Simulation summary

ordered In₀.₂₅Ga₀.₇₅N in #160, +1.5% shear strain between [1-100] and [11-20] by DFT-r2SCAN (remark: without LO-TO splitting) -> highest phonon wavenumber at q = 0 (without LO–TO splitting) 729 cm-1
InSrCsI₆ in #149 by DFT-r2SCAN (remark: without LO-TO splitting) -> highest phonon wavenumber at q = 0 (without LO–TO splitting) 145 cm-1